{"compound": "antiparallel bilayer of CdI2-type ZnBr2 on GaSe in AbbA CbA stacking", "system": "sites lettered from the bottom, anions in capitals, strained to a common lattice", "method": "LDA", "remark": "not checked against measurements", "energy difference from the AbbA BaC stacking order [meV per unit cell]": 0.11, "van der Waals gap (distance between facing atomic planes) [Å]": 3.124, "potential step (top vacuum minus bottom vacuum) [mV]": 107.8, "rigid-layer shear mode frequency [cm⁻¹]": 14.0, "layer-breathing mode (LBM) frequency for rigid layers [cm⁻¹]": 26.0}
{"compound": "O vacancy near the SiO₂/Si₀.₇₅Ge₀.₂₅(001) interface, with Si₀.₇₅Ge₀.₂₅ strained to Si", "system": "0.4 Å into the amorphous SiO2 from interface 1, at a site bonded to 2 Si, Fermi level at the VBM of Si0.75Ge0.25, against O2 molecules", "method": "HSE06", "remark": "one site in one model; not checked against measurements", "formation energy of the defect with charge q = +2 [eV]": 7.62, "formation energy of the defect with charge q = +1 [eV]": 7.59, "formation energy of the defect with charge q = 0 [eV]": 4.83}
{"compound": "H_i in a-In-Ga-O (In:Ga = 1:2)", "system": "180-atom sample no. 2", "method": "DD-PBE0 + transition-state theory with r2SCAN prefactors", "remark": "a learned potential made the glass; the activation energy is too high, to judge by measurements", "log10 of the defect diffusion coefficient in cm²/s for charge state +1 at 100 °C": -16.7, "log10 of the defect diffusion coefficient in cm²/s for charge state +1 at 200 °C": -13.5, "log10 of the defect diffusion coefficient in cm²/s for charge state +1 at 300 °C": -11.5, "log10 of the defect diffusion coefficient in cm²/s for charge state +1 at 400 °C": -10.1}
{"compound": "clean m-HfO₂(-111)", "system": "C atom (bonded to 3 H and N; one of 4 alike) of intact adsorbed SiMe2(NMe2)2, coverage 0.76 per nm²", "method": "r2SCAN ΔSCF on r2SCAN+rVV10 geometries", "remark": "not checked against measurements; at best metastable, as a reacted form is lower", "change in C 1s binding energy from that of C bonded to one N and 3 H in bis(dimethylamino)dimethylsilane vapour [eV]": 0.02}